Simulation summary

With r2SCAN+SOC, we obtain for a neutral Ge antisite on the Al site (GeAl) in calcium platinum aluminum germanide (CaPt2AlGe) (P4/nmm, tetragonal) (simulation box of 30 atoms) a density of states within about 0.4 eV of the Fermi level of 0.495 states/eV per atom.
With DFT (LDA), we obtain for Ge2SnF8 (C2/m, monoclinic) (remark: doubtful: it includes the strain energy of another functional's geometry) an energy of formation of -2.44 eV/atom.
Calculations on a thin film exposing the (111) face of chromium platinum boride (Cr2Pt6B) (thickness ≈ 14 Å, indices referred to the ordered cell, V substituted for the outermost Cr) with hybrid DFT (HSE06) yield a calculated band gap of 0.00 eV.
With DFT (r2SCAN), we obtain for La4Sc4Ge4CN (Cmmm) a mean distance from C to its 4 nearest neighbours of 2.239 Å.
With hybrid DFT (HSE06), we obtain for intermetallic FeCo6Pd (P3m1, trigonal) a calculated band gap of 0.00 eV.
With HLE17, we obtain for the (010) surface of beryllium zinc telluride (BeZnTe2) (Pna21, orthorhombic) (16.5 Å thick film) an ionization energy of 6.62 eV.
With DFT (r2SCAN), we obtain for a Pb-on-Sn substitution (PbSn) in intermetallic SrSn2 (P-3m1, trigonal) (sublattice concentration 1/18) a substitution energy of 0.14 eV.
Calculations on Ti substituting for In in AuIn2 (Fm-3m) (6.25% Ti) with DFT (r2SCAN) yield a lattice constant a of 6.531 Å, a mean distance from the doped site to its 4 nearest neighbours of 2.721 Å and a change in volume per atom of -1.706 %.
With hybrid DFT (HSE06), we obtain for a neutral Hg interstitial (Hg_i) in ordered Mg0.2Cd0.4Hg0.4Te (Cm, monoclinic) (30-atom host supercell, chemical potentials taken from the elemental phases) (remark: doubtful: it includes the strain energy of another functional's geometry) a defect formation energy of 1.38 eV.
With HSEsol, we obtain for a Cu-on-Zn substitution (CuZn) in beryllium zinc sulfide (BeZnS2) (Pna21, orthorhombic) (sublattice concentration 1/8) a calculated widest gap near the Fermi level of 3.362 eV, a calculated gap between filled and empty levels of 0.862 eV, a net spin moment of the cell of 1 μB and a largest spin moment on one atom of 0.508 μB.
With optB88-vdW, we obtain for In5Al2P5Sb2 (R3m, rhombohedral) (remark: doubtful: it includes the strain energy of another functional's geometry) an energy of formation of -0.23 eV/atom.
Calculations on Sn substituting for Cu (site 2 of 2) in Cu3AsS4 (Pmn21) (1 in 12) with hybrid DFT (HSE06) yield a density of states within about 0.4 eV of the Fermi level of 0.236 states/eV per atom.
Calculations on an Al-on-Si substitution (AlSi) in titanium ruthenium silicide (TiRuSi) (Pnma, orthorhombic) (sublattice concentration 1/8) with DFT (r2SCAN) yield a lattice constant a of 6.133 Å, a lattice constant b of 4.041 Å, a lattice constant c of 7.056 Å, a mean distance from the doped site to its 9 nearest neighbours of 2.644 Å and a change in volume per atom of 1.028 %.
Calculations on intermetallic WPd4(001) surface (I4/m, tetragonal) (5.7 Å thick film) with r2SCAN+SOC (remark: doubtful: it includes the strain energy of another functional's geometry) yield a surface energy of 2.26 J/m2.
Calculations on the (10-10) surface of niobium chromium phosphide (NbCrP) (P-62m, hexagonal) (22.1 Å thick film) with DFT (PBEsol) yield a calculated band gap of 0.00 eV.
With HISS, we obtain for PbSn2S2Se (Cmc21, orthorhombic) a calculated smallest direct gap of 1.326 eV and a hole mass (harmonic mean over directions) of 0.309 m_e.
With SevenNet-l3i5 (machine-learned potential), we obtain for Ta10MoWCo8 (I4/mmm) a volume of 15.0 Å³/atom.
With DFT (r2SCAN), we obtain for Zr10Ga6C (P-31m) a density of states within about 0.4 eV of the Fermi level of 0.762 states/eV per atom.
Calculations on the (11-20) surface of titanium tantalum aluminum carbide (Ti3TaAl2C2) (P3m1, trigonal) (7.6 Å thick film) with DFT (r2SCAN) yield a mean distance to the nearest neighbour of 2.228 Å, a distance between the film's outermost nuclei of 6.121 Å and a shortest distance between two atoms of 1.998 Å.
With r2SCAN+D3(BJ), we obtain for a N-on-O substitution (NO) (next to 2 Ge and 1 Ti) in ordered Hf0.5Ti0.5GeO4 (Pmmm, orthorhombic) (sublattice concentration 1/32) a net spin moment of the cell of 1 μB and a largest spin moment on one atom of 0.745 μB.
Calculations on the (100) surface of cobalt nickel indium antimonide (CoNiInSb) (P21, monoclinic) (4.9 Å thick film) with WC (remark: doubtful: it includes the strain energy of another functional's geometry) yield a surface energy of 1.03 J/m2.
Calculations on WSe3 (Cmcm) with BEEF-vdW yield an energy of formation of 0.07 eV/atom.
With DFT (PBEsol), we obtain for ordered Hf0.5Ti0.5Au (C2/m, monoclinic) a volume of 17.7 Å³/atom.
With DFT (PBEsol), we obtain for rubidium beryllium iodide (RbBeI3) (C2/m, monoclinic) a bulk modulus of 9 GPa.